Simulation summary

- t-aluminum trifluoride (100) surface: r²SCAN surface energy per unit area 1.06 J/m^2
- Fe2VSi (Fm-3m), (331) surface: r²SCAN surface energy per unit area 2.63 J/m^2
- bcc vanadium (110) surface: r²SCAN surface energy per unit area 2.65 J/m^2; vs measured: V (bcc, Im-3m): mean surface energy 2.5 J/m²
- BiCuOTe (bismuth copper oxytelluride) (P4/nmm, tetragonal), (101) surface: r2SCAN+rVV10 surface energy per unit area 0.56 J/m^2
- ordered ZnTe₀.₁₂₅Se₀.₈₇₅ (110) surface (F-43m, cubic): r²SCAN surface energy per unit area 0.39 J/m^2
- Pm₂YSi₂ (211) surface (P4/mbm, tetragonal): r²SCAN surface energy per unit area 1.21 J/m^2
- Ag₂GaAlTe₄ (102) surface (I-4, tetragonal): r²SCAN surface energy per unit area 0.34 J/m^2
- BaZnAsF (101) surface (P4/nmm, tetragonal): r²SCAN surface energy per unit area 0.58 J/m^2